First-principles data

With r²SCAN, we obtain for tetragonal Fe2Zn5 (P4/mbm, tetragonal) a stiffness coefficient c11 of 200 GPa, a stiffness coefficient c12 of 59.0 GPa, a stiffness coefficient c13 of 38.8 GPa, a stiffness coefficient c33 of 267 GPa, a stiffness coefficient c44 of 33.4 GPa and a stiffness coefficient c66 of 51.5 GPa.
With r²SCAN, we obtain for orthorhombic FeNiB (Ima2, orthorhombic) a stiffness coefficient c11 of 335 GPa, a stiffness coefficient c12 of 186 GPa, a stiffness coefficient c13 of 209 GPa, a stiffness coefficient c22 of 403 GPa, a stiffness coefficient c23 of 175 GPa and a stiffness coefficient c33 of 389 GPa.
Calculations on triclinic C10H14MgN4O8 (P-1, triclinic) with r2SCAN+rVV10 yield a stiffness coefficient c24 of -1.1 GPa, a stiffness coefficient c25 of -4.2 GPa, a stiffness coefficient c26 of -4.0 GPa, a stiffness coefficient c34 of -10.7 GPa, a stiffness coefficient c35 of -8.9 GPa and a stiffness coefficient c36 of 4.6 GPa.
With r²SCAN, we obtain for orthorhombic ScFeSi (Pnma, orthorhombic) a stiffness coefficient c44 of 99.2 GPa, a stiffness coefficient c55 of 73.1 GPa and a stiffness coefficient c66 of 113 GPa.